MnMgF4 (space group Cm) by r2SCAN+U => mean Bader basin volume (Mg) 4.7 Å³, mean Bader basin volume (Mn) 10.1 Å³, mean Bader basin volume (F) 13.4 Å³
PNH2F2 (space group P2_1/c) by r2SCAN+rVV10 => mean Bader basin volume (P) 13.8 Å³, mean Bader basin volume (N) 16.9 Å³, mean Bader basin volume (H) 3.1 Å³, mean Bader basin volume (F) 15.3 Å³